First-principles data

Within r2SCAN+U, Cu2FeAlO4 (P-3m1) (at 300 K) is found to have a lattice thermal conductivity κL of an individual 100 nm crystallite along the a axis of 13 W/(m K), a single-grain lattice thermal conductivity κl (b axis, 100 nm grain) of 13 W/(m K) and a κL ∥ c (within one 100 nm grain) of 17 W/(m K).